Calculated properties

Q: What does PBE give for CoPtCu (space group P3m1, No. 156) (+3% biaxial strain in the (0001) plane)?
A: The strain normal to the (0001) plane is -2.121 %.

Q: What does PBEsol give for Li2GeMoO6 (space group R-3, No. 148) (+3% shear strain between [11-20] and [1-100])?
A: The calculated band gap is 2.3 eV.